Calculated properties

| Compound | System | Method | Remark | Result |
|---|---|---|---|---|
| rutile TiO2 with 2 In for Ti and 1 Mo for Ti in 8 formula units | lowest arrangement found, stress-free, space group Imm2, the ideal rutile cell's axes a ≤ b, single domain at 0 K and fixed strain | DFT-LDA | the same calculation in r2SCAN+rVV10 missed its lab check; the cell is polar, so this may be a frozen ferroelectric's response; undoped rutile TiO2 comes out much too soft | mean zero-frequency dielectric permittivity ε(0) 59.6; static κ along the a axis 61.1; static dielectric tensor component ε_bb 61.1; total (ionic + electronic) dielectric constant in the c direction 56.7 |
| anatase TiO2 with 2 La for Ti and 1 O vacancy in 12 formula units | lowest arrangement found, stress-free, space group P1, the ideal anatase cell's axes a ≤ b, single domain at 0 K and fixed strain | GGA-PBEsol | the same calculation in r2SCAN+rVV10 missed its lab check; the anatase cell is partly reconstructed | mean zero-frequency dielectric permittivity ε(0) 28.7; static κ along the a axis 35.3; static dielectric tensor component ε_bb 28.0; total (ionic + electronic) dielectric constant in the c direction 22.9 |
| vacancy-compensated Yb-doped ZrO2 (monoclinic, P21/c) with 12.5% Yb on cation sites and 3.12% vacancies on O sites | stress-free, one quasi-random Zr28Yb4O62 cell | r²SCAN+rVV10 | - | average low-frequency dielectric constant at constant strain 18.7; smallest principal component of the clamped static dielectric tensor 15.9; second-largest principal static permittivity at constant strain 19.9; maximum principal static dielectric constant, strain-clamped 20.4 |
| monoclinic (P21/c) HfO2 with Ni on 9.38% of the cation sites and compensating vacancies on 4.69% of the O sites | stress-free, one quasi-random Hf29Ni3O61 cell | r2SCAN meta-GGA | an electronic state is unsure | average low-frequency dielectric constant at constant strain 16.8; smallest principal component of the clamped static dielectric tensor 14.7; second-largest principal static permittivity at constant strain 17.5; maximum principal static dielectric constant, strain-clamped 18.1 |
| perovskite SrTiO3:Hf (1 Hf_Ti per 8 f.u.) | stress-free, space group R3, pseudocubic axes a ≤ b ≤ c, single domain at 0 K and fixed strain | r²SCAN+rVV10 with PBEsol's Born charges and ε∞ | this method missed its lab check; the cell is polar, so this may be a frozen ferroelectric's response; omits the quantum motion that keeps real SrTiO3 non-polar | mean zero-frequency dielectric permittivity ε(0) 111; static κ along the a axis 111; static dielectric tensor component ε_bb 111; total (ionic + electronic) dielectric constant in the c direction 111 |
| m-phase Hf0.5Zr0.5O2 (P21/c) with a cerium content of 12.5% of all cations | clamped to the polar phase's (001) plane at +2% biaxial strain, in its own lowest orientation, one quasi-random Hf14Zr14Ce4O64 cell | r2SCAN meta-GGA | not checked against measurements | average low-frequency dielectric constant at constant strain 20.8; clamped out-of-plane static permittivity, with the long and twofold axes both in the film plane 23.4; mean optical dielectric constant 4.93; smallest principal component of the clamped static dielectric tensor 18.0; second-largest principal static permittivity at constant strain 21.1; maximum principal static dielectric constant, strain-clamped 23.4 |
| monoclinic (P21/c) ZrO2 with Gd on 6.25% of the cation sites, Ge on 3.12% of the cation sites and compensating vacancies on 1.56% of the O sites | stress-free, one quasi-random Zr29Gd2GeO63 cell | r²SCAN+rVV10 | - | average low-frequency dielectric constant at constant strain 19.5; smallest principal component of the clamped static dielectric tensor 16.3; second-largest principal static permittivity at constant strain 20.4; maximum principal static dielectric constant, strain-clamped 22.0 |
| oxygen-deficient, yttrium-doped ZrO2 in the tetragonal P42/nmc structure (compensating vacancies on 3.12% of O sites, dopants on 12.5% of cation sites and filling one by one the adjacent cation layers stacked along b of the polar cell) | stress-free, Zr28Y4O62 cell | GGA-PBEsol | the same calculation in r2SCAN+rVV10 missed its lab check; the tetragonal cell is distorted, and is tetragonal only on average | average low-frequency dielectric constant at constant strain 36.5; smallest principal component of the clamped static dielectric tensor 28.8; second-largest principal static permittivity at constant strain 34.3; maximum principal static dielectric constant, strain-clamped 46.2 |
| monoclinic P21/c Hf0.5Zr0.5O2 co-doped with In (3.12%) and Ta (3.12%) on the cation sublattice | stress-free, one quasi-random Hf15Zr15InTaO64 cell | r2SCAN meta-GGA | - | average low-frequency dielectric constant at constant strain 19.0; smallest principal component of the clamped static dielectric tensor 15.7; second-largest principal static permittivity at constant strain 19.8; maximum principal static dielectric constant, strain-clamped 21.6 |
| rutile TiO2 with 5 Ge for Ti in 8 formula units | one quasi-random cell, stress-free, space group Immm, the ideal rutile cell's axes a ≤ b, single domain at 0 K and fixed strain | r²SCAN+rVV10 with PBEsol's Born charges and ε∞ | this method missed its lab check; undoped rutile TiO2 comes out much too soft | mean zero-frequency dielectric permittivity ε(0) 32.7; static κ along the a axis 37.2; static dielectric tensor component ε_bb 37.2; total (ionic + electronic) dielectric constant in the c direction 23.7 |
| vacancy-compensated Gd-doped HfO2 (monoclinic, P21/c) with 6.25% Gd on cation sites and 1.56% vacancies on O sites | clamped to the polar phase's (111) plane at +2% biaxial strain, in its own lowest orientation, one quasi-random Hf30Gd2O63 cell | GGA-PBEsol | not checked against measurements | average low-frequency dielectric constant at constant strain 19.0; ε_⊥ at constant strain (long axis ≈55°, twofold axis ≈55° to the film normal, normal within the obtuse monoclinic angle) 19.6; mean optical dielectric constant 5.04; smallest principal component of the clamped static dielectric tensor 15.9; second-largest principal static permittivity at constant strain 20.3; maximum principal static dielectric constant, strain-clamped 20.7 |
| Hf0.5Zr0.5O2 in the tetragonal P42/nmc structure with Gd replacing 6.25% of the cations, charge-balanced by vacancies on 1.56% of the O sites | clamped to the polar phase's (001) plane at +3% biaxial strain, in its own lowest orientation, one quasi-random Hf15Zr15Gd2O63 cell | r2SCAN meta-GGA | the same calculation in r2SCAN+rVV10 missed its lab check; the tetragonal cell is distorted, and is tetragonal only on average | average low-frequency dielectric constant at constant strain 26.0; ε_⊥ at constant strain (4-fold axis in-plane) 25.3; smallest principal component of the clamped static dielectric tensor 22.4; second-largest principal static permittivity at constant strain 25.4; maximum principal static dielectric constant, strain-clamped 30.1 |
| monoclinic (P21/c) ZrO2 with Tb on 6.25% of the cation sites and compensating vacancies on 1.56% of the O sites | stress-free, one quasi-random Zr30Tb2O63 cell | HSE06 hybrid DFT | - | average low-frequency dielectric constant at constant strain 19.1; smallest principal component of the clamped static dielectric tensor 16.5; second-largest principal static permittivity at constant strain 19.5; maximum principal static dielectric constant, strain-clamped 21.2 |
| (La, Li) co-doped anatase TiO2 (1 La_Ti + 1 Li_i in 8 f.u.) | lowest arrangement found, stress-free, space group P1, the ideal anatase cell's axes a ≤ b, single domain at 0 K and fixed strain | r²SCAN+rVV10 with PBEsol's Born charges and ε∞ | this method missed its lab check; the cell is polar, so this may be a frozen ferroelectric's response | mean zero-frequency dielectric permittivity ε(0) 34.8; static κ along the a axis 31.8; static dielectric tensor component ε_bb 49.1; total (ionic + electronic) dielectric constant in the c direction 23.6 |
| rutile TiO2 supercell (16 formula units) with 1 Ba and 2 Ta substituting for Ti atoms | lowest arrangement found, stress-free, space group P1, the ideal rutile cell's axes a ≤ b, single domain at 0 K and fixed strain | GGA-PBEsol | the same calculation in r2SCAN+rVV10 missed its lab check; the rutile cell is partly reconstructed; the rutile cell can't hold a distortion that may lower it; the cell is polar, so this may be a frozen ferroelectric's response; undoped rutile TiO2 comes out much too soft | mean zero-frequency dielectric permittivity ε(0) 135; static κ along the a axis 116; static dielectric tensor component ε_bb 125; total (ionic + electronic) dielectric constant in the c direction 163 |
| t-phase (P42/nmc) ZrO2 with La and Ge dopants on 6.25% and 3.12% of the cation sites and compensating vacancies on 1.56% of the O sublattice | stress-free, one quasi-random Zr29La2GeO63 cell | DFT-LDA | the same calculation in r2SCAN+rVV10 missed its lab check | average low-frequency dielectric constant at constant strain 35.0; smallest principal component of the clamped static dielectric tensor 24.8; second-largest principal static permittivity at constant strain 38.7; maximum principal static dielectric constant, strain-clamped 41.4 |